Mg4CdHgSe6 (magnesium cadmium mercury selenide) (P1) by MS0 (remark: doubtful: it includes the strain energy of another functional's geometry) -> enthalpy of mixing ΔH_mix from the Cc end members Mg2CdSe3 and Mg2HgSe3 0.042 meV atom⁻¹